Simulation summary

Within r2SCAN+D4, monoclinic BiBr (C2/m) is found to have a highest Bi-209 NQR transition frequency of 264.6 MHz.
tetragonal LuBi2O4Cl (P4/mmm) was studied in r2SCAN+rVV10, where its highest Bi-209 NQR transition frequency equals 47.76 MHz.
Within r2SCAN+D4, orthorhombic BiCl3 (Pnma) is found to have a highest Bi-209 NQR transition frequency of 38.0 MHz.
monoclinic Bi2BrCl (Cm) was studied in r2SCAN, where its highest Bi-209 NQR transition frequency equals 291.9 MHz.